Computed values

formula & method & remark & result \\
\hline
glassy zinc tungsten germanium gallium oxide (Zn0.5W0.2Ge0.16Ga0.14O1.63) & r2SCAN+rVV10 & a learned potential made the glass & density 5.584 g/cm³; Young's modulus 63.0 GPa; mean coordination of the cations 4.49; mean bond length 1.904 Å; formation energy -1.87 eV/atom \\
amorphous Ge25Se45Te30 & r2SCAN meta-GGA & a learned potential made the glass & static dielectric constant 11.9 \\
glassy AlSiYON (16.1 at.% Al, 12.1 at.% Si, 12.1 at.% Y, 45.9 at.% O and 13.7 at.% N) & r2SCAN+rVV10 & a learned potential made the glass & density 3.683 g/cm³; Young's modulus 127 GPa; mean coordination of the cations 4.82; mean bond length 1.990 Å; formation energy -2.87 eV/atom \\
glassy zinc germanium tungsten oxide (Zn0.54Ge0.3W0.16O1.62) & r2SCAN with HSE06's shift & a learned potential made the glass & computed Tauc gap 3.71 eV; refractive index at 633 nm 1.910 \\
amorphous Al66B19Zr15 oxide & r2SCAN with HSE06's shift & a learned potential made the glass & computed Tauc gap 5.66 eV; refractive index at 633 nm 1.758 \\
glassy silicon calcium boron oxide (Si0.5Ca0.29B0.21O1.605) & r2SCAN with HSE06's shift & a learned potential made the glass & computed Tauc gap 6.80 eV; refractive index at 633 nm 1.555 \\
glassy SiAlYON (26.8 at.% Si, 7.4 at.% Al, 3 at.% Y, 50.3 at.% O and 12.6 at.% N) & r2SCAN meta-GGA & a learned potential made the glass & computed gap with tail states 4.16 eV \\
amorphous Sb60Si7Te17S16 & r2SCAN meta-GGA & a learned potential made the glass & static dielectric constant 41.1 \\